Simulation summary

* SrPbTi$_2$O$_6$ in #38: r²SCAN+U bulk modulus 111 GPa
* Ca2RhCu2 in Immm: r2SCAN bulk modulus 70 GPa
* Y3CuGe3 in Imm2: r2SCAN bulk modulus 87 GPa
* LaMgTl in #189: r2SCAN bulk modulus 51 GPa
* antiperovskite Ti$_3$InC in #221: r2SCAN bulk modulus 157 GPa
* CuIn$_2$Se$_4$ in #82: r²SCAN+rVV10 bulk modulus 39 GPa
* La$_3$Ni$_4$P$_4$ in #71: r²SCAN+rVV10 bulk modulus 125 GPa
* Ba$_2$PdGa in #160: r²SCAN+rVV10 bulk modulus 17 GPa
* Bi3MnNb12O36 in P1: r2SCAN bulk modulus 86 GPa
* Mg$_2$HfN$_2$ in #164: r²SCAN+rVV10 bulk modulus 126 GPa
* MnBe$_2$Si in #119: r2SCAN bulk modulus 151 GPa
* TaFeB in #62: r2SCAN bulk modulus 271 GPa
* Ce$_6$YO$_{12}$ in #148: r2SCAN bulk modulus 151 GPa
* MgZrNi$_4$ in #216: r2SCAN bulk modulus 167 GPa
* RhGe$_7$Te$_{16}$ in #5: r²SCAN+rVV10 bulk modulus 22 GPa
* Zn2Sn2Sb3P in C2: r²SCAN+rVV10 bulk modulus 55 GPa
* RhCuAl$_2$ in #67: r2SCAN bulk modulus 174 GPa
* Ag3V4O12 in P2/c: r²SCAN+U bulk modulus 44 GPa
* Sc2Rh5SiB2 in P4/mbm: r2SCAN bulk modulus 226 GPa
* HoSc$_2$Fe$_9$ in #166: r2SCAN bulk modulus 118 GPa
* MnCoAl$_5$ in #63: r2SCAN bulk modulus 116 GPa
* Nb6OsPd in I4/mmm: r2SCAN bulk modulus 212 GPa
* Mo$_{11}$RuSi$_{24}$ in #1: r2SCAN bulk modulus 219 GPa
* BaHo$_2$O$_4$ in #62: r2SCAN bulk modulus 130 GPa
* LaRh2B2N in I4/mmm: r2SCAN bulk modulus 210 GPa
* NbCuAl in Amm2: r2SCAN bulk modulus 170 GPa
* MnMoO$_4$ in #2: r²SCAN+U bulk modulus 73 GPa
* TlErTe2 in R-3m: r²SCAN+rVV10 bulk modulus 37 GPa
* ScRh3Ga2 in Cmmm: r2SCAN bulk modulus 188 GPa
* Sr$_3$Al$_2$O$_6$ in #139: r²SCAN+rVV10 bulk modulus 138 GPa
* CrAu$_7$ in #225: r2SCAN bulk modulus 147 GPa
* Zn2ScSbO6 in R3: r²SCAN+rVV10 bulk modulus 194 GPa